Simulation summary

Crystal & Symmetry & Theory & Remark & Result \\
\hline
hexagonal YRhSn & P$\bar{6}$2m & r2SCAN+rVV10 & - & net moment 0.00 μB/atom \\
orthorhombic TiNBr & Pca2$_1$ & G0W0 with the Bethe-Salpeter equation (from r2SCAN) & - & calculated optical gap by G0W0 and the Bethe-Salpeter equation 3.19 eV; energy of the lowest direct exciton by G0W0 and the Bethe-Salpeter equation 3.21 eV; calculated binding energy of the exciton that the optical gap counts 0.43 eV \\
orthorhombic BeMnAl$_2$O$_6$ & Pmn2$_1$ & r2SCAN+U & the magnetic order is undecided & net moment 0.30 μB/atom \\
monoclinic CsSb$_3$F$_{10}$ & Cm & r²SCAN & - & density 4.14 g/cm³; energy above competing phases 46 meV/atom; cohesive energy 3.79 eV/atom \\
paramontroseite VO$_2$ & - & PBE & - & largest atomic moment 0.80 μB; magnetisation 0.36 T; size of the spin polarisation at Fermi level 100 %; lead of parallel spins over the best other order 14 meV per magnetic atom \\
tetragonal Tl$_2$ScCrF$_6$ & I4/mmm & r2SCAN+U & - & volume 16.7 Å³/atom \\
rhombohedral K$_4$ZnBi$_2$ & R$\bar{3}$m & PBE & - & energy of formation -0.38 eV/atom \\
rhombohedral MgIn$_2$Te$_4$ & R$\bar{3}$m & r2SCAN+rVV10 & - & volume 33.9 Å³/atom \\